PBEsol ΔSCF on r²SCAN geometries predicts that O_i in monoclinic zirconium(IV) oxide [P2_1/c] (charge -2, atom: O with 3 Zr at 2.09 to 2.20 Å and 5 O at 2.36 to 2.62 Å, part of the defect) (remark: such values missed their lab check) has an O 1s XPS chemical shift vs. the mean of all oxygen sites in the defect-free crystal of -1.26 eV. HSE06 ΔSCF on r²SCAN geometries predicts that an O atom (neighbours Ga at 1.97 Å (which has 5 O), In at 2.13 Å (6 O), In at 2.19 Å (6 O); 2.42 Å from the defect) at interstitial H (charge -1; as H on metal; nearest metals Ga at 1.6 Å, Ga at 2.0 Å, Ga at 2.8 Å, In at 3.2 Å and In at 3.2 Å) in a-InGaO (In:Ga = 1:1) (remark: not checked against measurements; a learned potential made the glass; usually not the lowest form at this charge; without the cell's charged background, about 0.2 eV higher per unit of positive charge) has an O 1s core-level binding energy shift relative to the O average in the defect-free film of -0.41 eV. PBEsol ΔSCF on r²SCAN geometries predicts that Al on Mg's site next to interstitial H in MgO [Fm-3m] (charge 0, atom: O with 1 Al at 1.79 Å and 4 Mg at 2.00 to 2.26 Å, 1.8 Å from the defect) (remark: such values missed their lab check) has a ΔBE(O 1s) vs. defect-free bulk of -0.57 eV. r²SCAN ΔSCF predicts that the O atom (of those within 4 Å) whose 1s level changes most at an O vacancy (charge 0) in amorphous InGaZnO4 of low density (4.75 g/cm³) (remark: not checked against measurements; a learned potential made the glass; some sites aren't minima in HSE06; some sites include a lasting rearrangement of the glass) has a mean O 1s core-level binding-energy shift over the 6 sites bonded to 1 In, 1 Ga and 1 Zn (relative to the O mean in the defect-free film) of -0.32 eV. PBEsol ΔSCF on r²SCAN+rVV10 geometries predicts that an O atom (in CO; bonded to C) of reacted CoCp(CO)2 (split into C6H5CoO (on Ir) and CO (on Ir)) on Ir(111), with a quarter layer of O in fcc hollows (2×2) (coverage 0.98 per nm²) (remark: not checked against measurements; other products may be lower) has a core-level O 1s binding-energy shift (relative to O bonded to C in gaseous CoCp(CO)2, after adding the adsorbate-free surface's work function) of -1.06 eV. HSE06 ΔSCF on r²SCAN+rVV10 geometries gives an O atom (in C2H8AlHfO3; bonded to H and Hf; accepting an H bond from O) of the adsorbed product of the step Hf-O-H* + AlMe3 → Hf-O-AlMe2* + CH4 (earlier: HfCl4 binds at O-H and loses Cl as HCl, then H2O replaces the grafted group's Cl with OH, releasing HCl (three times)) on α-cristobalite SiO2(101) with 4.9 single silanols per nm² (coverage 0.61 per nm²) (remark: not checked against measurements; the product may have lower forms) a ΔBE(O 1s) vs. gas-phase H2O (reference O bonded to 2 H) of -1.98 eV. HSE06 ΔSCF predicts that an O atom (bonded to 1 Si at 1.53 Å; 0.0 Å from the defect's centre; 5.5 Å into the amorphous SiO2 from the interface) at an O dangling bond (backed by one Si) (charge -1; 5.5 Å into the amorphous SiO2 from the interface) in a stack of SiO2 on Si(001) under 1.5% biaxial tension (remark: atoms' shifts narrowly missed their lab check; one small model of the interface) has an O 1s core-level shift (CLS) referenced to the same atom in the defect-free cell of -5.15 eV. r²SCAN ΔSCF on HSE06 geometries predicts that an O atom (bonded to 2 Si at 1.59 to 1.61 Å with an angle of 134°; 4.1 Å from the defect's centre; 0.7 Å into the amorphous SiO2 from the interface) at an O vacancy (charge 0; 2.7 Å into the amorphous SiO2 from the interface) in a stack of SiO2/Si3N4 (remark: atoms' shifts narrowly missed their lab check; one small model of the interface) has an O 1s core-level shift (CLS) referenced to the same atom in the defect-free cell of -0.01 eV.